Computed values

Task: estimate the HSE06 result for Ni$_{2}$CuIn$_{4}$ (space group I4/mmm, no. 139).
Answer: volume 17.5 Å³/atom

Q: What does PBEsol give for YIrH$_{6}$ (space group R-3m, no. 166)?
A: The volume is 8.0 Å³/atom.